Calculated properties

crystal & symmetry & case & method & result \\
\hline
orthorhombic ordered Sn$_{0.375}$Si$_{0.125}$Ge$_{0.5}$ & Amm2 & +0.5% biaxial strain in the (100) plane & r2SCAN-L & N(E) within ~0.2 eV of E$_{F}$ 0.059 states/eV per atom \\
trigonal Mg$_{3}$Cu$_{2}$ & P$\bar{3}$m1 & on the lattice of Mg3Zn2 & PBEsol & N(E) within ~0.2 eV of E$_{F}$ 0.482 states/eV per atom; direction-averaged ω$_{p}$ 7.145 eV; intraband plasma frequency ω$_{p}$ (E ∥ ab) 6.995 eV; Drude plasma frequency for light polarized along c 7.436 eV; ρ × λ (directional average) 8.965 10⁻¹⁶ Ω m²; ab-plane ρ × λ 9.583 10⁻¹⁶ Ω m² \\